Simulation summary

Experiment gives ZrB12 (Fm-3m) a density of 3.63 g/cm³ (cubic). ZrB12 [Fm-3m] was studied in r2SCAN, where its volumetric mass density equals 3.63 g/cm^3, its energy above the convex hull of competing phases equals 17 meV per atom, its E_coh equals 6.38 eV/atom and its density of states at the Fermi energy equals 0.10 per eV per atom. Within r2SCAN, AuOs3O9 [P6/mmm] is found to have a volumetric mass density of 8.92 g/cm^3, an energy above the convex hull of competing phases of 126 meV per atom, an E_coh of 4.96 eV/atom and a density of states at the Fermi energy of 0.53 per eV per atom.